First-principles data

Sc4Co2Cu (space group R-3m); PBEsol; mean atomic volume 16.8 Å³ per atom
Pb6S5 (space group C2/m), (110) surface, 17.6 Å film; HSE06; E_vac − E_F 2.99 eV
Sr4PbO5 (space group I4), neutral Cu interstitial, 30-atom cell; AM05; total magnetization of the cell 1.001 Bohr magnetons; largest on-site spin moment 0.351 Bohr magnetons
CaBSi (space group P-6m2); MN12-SX; density of electronic states g(E) within roughly 0.4 eV on either side of the Fermi level 0.264 states/eV per atom
Ni2AuGa (space group Pmma); HSE06; density of electronic states g(E) within roughly 0.2 eV on either side of the Fermi level 0.368 states/eV per atom
ZnGa5O8 (space group I-4m2), neutral vacancy on the O sublattice (V_O) (next to 3 Ga and 1 Zn), simulation box of 28 atoms; HSE06; density of electronic states g(E) within roughly 0.4 eV on either side of the Fermi level 0.082 states/eV per atom
Zr2WTiTe8 (space group C2/m); r2SCAN+rVV10; E_f -0.67 eV atom⁻¹
(100) K2CdGeO4 surface (space group I-4), t_film = 8.8 Å; PBEsol; surface energy per unit area 0.53 J/m²
(110) Sc3HfCu2 surface (space group P4/mmm), t_film = 9.0 Å; r2SCAN+SOC (remark: doubtful: it includes the strain energy of another functional's geometry); surface energy per unit area 1.40 J/m²
(110) TiVMoCo surface (space group F-43m), t_film = 4.2 Å; HISS; theoretical E_gap 0.00 eV
Zr2TiS6 (space group C2/m), two-dimensional (2D) nanosheet, layer count 1; HISS; E_vac − E_VBM 7.25 eV
BeLa3CrS7 (space group P63); r2SCAN+rVV10 (remark: not the ground state); largest on-site spin moment 2.859 Bohr magnetons
ScCuAgAl3 (space group P63/mmc); r2SCAN; mean atomic volume 16.8 Å³ per atom
β-PbO2 (space group P42/mnm), (100) surface, 5.0 Å film; PBEsol; conduction band minimum below the vacuum level 6.89 eV
(001) perovskite InCrO3 surface, t_film = 5.2 Å; HSE06 (remark: not the ground state); average distance from each atom to its closest neighbor 1.959 Å; extent of the slab's atomic coordinates along the surface normal 4.200 Å; shortest nearest-neighbor distance 1.899 Å
iron (space group Fm-3m), substitutional Ir (Ir_Fe), substituted fraction x = 1/27; HSE06; density of electronic states g(E) within roughly 0.4 eV on either side of the Fermi level 0.535 states/eV per atom; DOS spin polarization near E_F -56.31 %; largest on-site spin moment 3.233 Bohr magnetons
CsScS2 (space group R3m); PBE0; theoretical maximum bandgap in the neighbourhood of the Fermi energy 3.433 eV; theoretical ε(lowest unoccupied) − ε(highest occupied) 3.433 eV
ordered Sn0.5Ge0.5Se (space group P21/c), neutral Ge-on-Se antisite (Ge_Se) (next to 2 Ge and 1 Sn), simulation box of 32 atoms; HSE06; theoretical maximum bandgap in the neighbourhood of the Fermi energy 0.418 eV; theoretical ε(lowest unoccupied) − ε(highest occupied) 0.321 eV
Y4HfRh5 (space group P4/mmm), (110) surface, 9.4 Å film; r2SCAN+D3(BJ); density of electronic states g(E) within roughly 0.2 eV on either side of the Fermi level 0.645 states/eV per atom
La2Rh2Pd (space group P4/mbm); r2SCAN+SOC (remark: doubtful: it includes the strain energy of another functional's geometry); E_f -0.72 eV atom⁻¹
BaZnCO3F2 (space group P63/m), H substituting for F, 1 in 12; r2SCAN; theoretical maximum bandgap in the neighbourhood of the Fermi energy 5.071 eV; theoretical ε(lowest unoccupied) − ε(highest occupied) 5.071 eV
ordered Cd0.75Hg0.25S0.5Te0.5 (space group R3m), P substitutional on S (P_S) (next to 4 Cd), substituted fraction x = 1/8; r2SCAN; lattice parameter a 4.365 Å; c-axis length 43.73 Å; mean distance between the dopant and its 4 nearest neighbours 2.502 Å; ΔV_atom/V_atom -0.408 %
(110) HfTi2Zn3 surface (space group P4/mmm), t_film = 8.9 Å; PBEsol+DMFT; largest long-lived d-shell local moment in the paramagnetic state 0.632 Bohr magnetons; highest instantaneous on-site magnetic moment of the d electrons 1.869 Bohr magnetons; quasiparticle mass enhancement 1.318
ordered NaSe0.75S0.25 (space group P3m1); PBEsol; crystal density 3.138 g cm⁻³; average distance from each atom to its closest neighbor 2.664 Å; lattice parameter a 4.604 Å; c-axis length 10.40 Å; nearest-neighbor distance averaged over Se atoms 2.407 Å; nearest-neighbor distance averaged over S atoms 2.313 Å